Calculated properties

At the r2SCAN meta-GGA level, Sc2TeS2 [Fddd, no. 70] shows a theoretical VBM–CBM gap of 0.25 eV.